Simulation summary

MgO(100)/As2Te3(100); r2SCAN+rVV10; work of separation W_sep: 0.224 J m-2; minimum interfacial distance: 3.33 angstrom; potential step due to the interface dipole: -0.199 eV
NdPt2(110)/SrSnO3(001), fit 2; r2SCAN+rVV10 (remark: this method failed a lab check: work of separation); work of separation W_sep: 2.45 J m-2